Calculated properties

| Compound | Symmetry | System | Method | Remark | Defect formation energy [eV] |
|---|---|---|---|---|---|
| TiCuAl5 | #160 | O_i (q = 0), 28 atoms per supercell, pure elements as reference | HSE06 | doubtful: it includes the strain energy of another functional's geometry | -2.7 |
| Sr2IrAuIn4 | #38 | In_Au (q = 0), 32 atoms per supercell, pure elements as reference | LAK | doubtful: it includes the strain energy of another functional's geometry | 1.0 |
| ordered RuGe0.125Si0.875 | #123 | Ge_Si (q = 0) (site 1 of 5), 32 atoms per supercell, pure elements as reference | MACE-MPA-0 (machine-learned potential) | - | 0.9 |
| ordered Cd0.875Hg0.125S0.75Te0.25 | #156 | V_S (q = 0) (site 6 of 6), 48 atoms per supercell, pure elements as reference | r2SCAN | - | 2.4 |